Calculated properties

Mg₃CdTe₄ [P4̄3m, cubic], Rh dopant on a Mg site, ordered alloy by r²SCAN+rVV10 -> distance from the Rh atom to its nearest neighbour, Te (charge +2) 2.57 Å, displacement of the Rh atom from the lattice site (charge +2) 0.11 Å, distance from the Rh atom to its nearest neighbour, Te (charge 0) 2.68 Å, displacement of the Rh atom from the lattice site (charge 0) 0.00 Å, distance from the Rh atom to its nearest neighbour, Te (charge -1) 2.67 Å, displacement of the Rh atom from the lattice site (charge -1) 0.28 Å